First-principles data

r2SCAN+rVV10 predicts that the band of the skeletal bend at N bonded to two C, Ge and Hf (mixed with the skeletal bend at Ge bonded to three Ge and N; rock of CH3 bonded to C; the highest in wavenumber of 3 such; one mode per cell) at the reacting site after the step Hf(NEtMe)4 → Hf(NEtMe)3* + NEtMe* on p(2×2) asymmetric-dimer phase of bare Ge(100) (in-plane cell area of 1.3 nm²) (remark: not checked against measurements; the product may have lower forms) has an infrared intensity per cell for polarization perpendicular to the surface of 0.0 km/mol. DFT (LDA) predicts that a perovskite SrZrO3 supercell of 8 formula units with 2 Sr replaced by Bi and another 1 Sr removed (lowest-energy config. found, stress = 0, SG Pm, pseudocubic a ≤ b ≤ c, single domain, 0 K, const. strain) (remark: the same calculation in r2SCAN+rVV10 missed its lab check; the cell is polar, so this may be a frozen ferroelectric's response) has an average static dielectric constant of 38.7, a static relative permittivity along the a axis of 46.1, a static κ along the b axis of 33.0 and a zero-frequency relative permittivity for E ∥ c of 37.1.